When phosphorus on the oxygen site (P_O) in bixbyite In2O3 (Ia-3, no. 206) (charge +2, spin 1/2, about C1 symmetry, nucleus: In with 4 O at 2.07 to 2.17 Å and 1 P at 2.36 Å, 2.36 Å from the atom with the most spin) is calculated with HSE06 hybrid DFT (remark: this charge is never the stable one; the isotropic part lacks core polarization), the ¹¹⁵In isotropic hyperfine constant is -96.4 MHz and the axial hyperfine parameter b for indium-115 (with A∥ = a + 2b) is 4.79 MHz.

When C on P's site next to C on P's site in zinc-blende InP (F-43m) (charge +1, spin 1/2, about Cs symmetry, nucleus: In with 1 C at 2.35 Å, 2 P at 2.61 Å and 1 In at 3.08 Å, 3.75 Å from the atom with the most spin) is calculated with DD-PBE0 on HSE06 geometries (remark: this charge is never the stable one; the isotropic part lacks core polarization), the ¹¹⁵In isotropic hyperfine constant is 910 MHz and the axial hyperfine parameter b for indium-115 (with A∥ = a + 2b) is 26.6 MHz.